First-principles data

hexagonal Mg3Y3AgCuZn (space group P-6), Mg_Y^0, 27-atom supercell, elemental reference states
functional: SG4
remark: doubtful: it includes the strain energy of another functional's geometry
E_f: 0.68 eV

tetragonal CeAgAs2 (space group P4/nmm), V_Ce^0, 32-atom supercell, elemental reference states
functional: GGA-PBEsol
E_f: 4.31 eV

tetragonal Sc2S (space group P4/nmm), V_Sc^0 (5-fold site), 24-site supercell, μ_S at the S-rich limit
functional: GGA-PBEsol
E_f: 0.04 eV

Bi2SSe2, V_Se^0 (6-fold site) in a sheet, 35-atom supercell, elemental reference states
functional: r²SCAN
E_f: 2.11 eV

tetragonal NbRh2Zn (space group I4/mmm), Rh_Nb^0, 32-atom supercell, elemental reference states
functional: r²SCAN
E_f: 1.48 eV

orthorhombic Sr5Sn3 (space group Fmmm), H_i^0, 32-site supercell, μ_Sn at the Sn-rich limit
functional: GGA-PBEsol
E_f: -0.73 eV

monoclinic In3AlSb4 (space group C2), V_Al^0, 48-atom supercell, elemental reference states
functional: optB86b-vdW
remark: doubtful: it includes the strain energy of another functional's geometry
E_f: 1.92 eV

La5Co2Ge (space group Fmmm), neutral La vacancy (14-fold site), 32-atom cell, from the pure elements
functional: BEEF-vdW
remark: doubtful: it includes the strain energy of another functional's geometry
E_f: 1.31 eV

rhombohedral Sc4Au3Ge (space group R-3m), V_Sc^0 (14-fold site), 32-atom supercell, elemental reference states
functional: r²SCAN
E_f: 1.76 eV

trigonal Hf4TiS10 (space group P-3m1), S_i^0, 45-atom supercell, elemental reference states
functional: HSE06+D3(BJ)
remark: doubtful: it includes the strain energy of another functional's geometry
E_f: 1.16 eV

rhombohedral Al4PSb3 (space group R3m), Sb_P^0, 32-atom supercell, elemental reference states
functional: PET-OMAD-S (machine-learned potential)
E_f: 0.48 eV

triclinic In2HgTe2 (space group P-1), Te_In^0 (next to 6 Te), 30-atom supercell, elemental reference states
functional: HSE
remark: doubtful: it includes the strain energy of another functional's geometry
E_f: 1.41 eV

NbMo3S3Se5 (space group Cm), neutral S vacancy (next to 3 Mo), 24-atom cell, from the pure elements
functional: r2SCAN-L
remark: doubtful: it includes the strain energy of another functional's geometry
E_f: 3.25 eV

tetragonal Hg4S2SeTe (space group I-42m), V_Te^0, 32-atom supercell, elemental reference states
functional: HSE
remark: doubtful: it includes the strain energy of another functional's geometry
E_f: 1.36 eV

tetragonal BaHAt (space group P4/nmm), V_H^0, 24-atom supercell, elemental reference states
functional: rVV10
remark: doubtful: it includes the strain energy of another functional's geometry
E_f: 1.21 eV

hexagonal Y3Rh3In2 (space group P63/mcm), V_Y^0, 32-atom supercell, elemental reference states
functional: OFR2
remark: doubtful: it includes the strain energy of another functional's geometry
E_f: 3.42 eV

Zr3Ti3Au2 (space group Pmm2), neutral Zr-on-Au antisite (site 1 of 2), 32-atom cell, from the pure elements
functional: GGA-PBEsol
E_f: 2.31 eV

Ni31Si12 (space group P321), neutral Si vacancy (site 5 of 5), 43-atom cell, Si-rich
functional: GGA-PBEsol
E_f: 2.87 eV

tetragonal VMnIr2 (space group P4/mmm), Ir_V^0, 32-atom supercell, elemental reference states
functional: r2SCAN+rVV10
remark: doubtful: it includes the strain energy of another functional's geometry
E_f: 1.53 eV

monoclinic Al6NAsSb4 (space group C2), V_Sb^0 (site 1 of 4), 36-atom supercell, elemental reference states
functional: GGA-PBEsol
E_f: 1.70 eV

orthorhombic InAlAsSb (space group Pmn21), V_In^0, 32-atom supercell, elemental reference states
functional: GGA-PBEsol
E_f: 3.06 eV

cubic Mg2Pt6B (space group Fm-3m), V_B^0, 36-atom supercell, elemental reference states
functional: rev-vdW-DF2
remark: doubtful: it includes the strain energy of another functional's geometry
E_f: 1.41 eV

ZnSnO3 (space group Pnc2), neutral O vacancy (site 4 of 4), 40-atom cell, from the pure elements
functional: mBEEF
remark: doubtful: it includes the strain energy of another functional's geometry
E_f: 3.39 eV

Pb5S2Se2Te (space group Cm), neutral S-on-Se antisite (site 2 of 2), 30-atom cell, from the pure elements
functional: AM05
remark: doubtful: it includes the strain energy of another functional's geometry
E_f: 0.18 eV